Within r2SCAN+D3(BJ), CuAgCl8 (space group C2, no. 5) (remark: doubtful: two programs disagree under rev-vdW-DF2) is found to have a volume per atom of 27.0 Å³ per atom.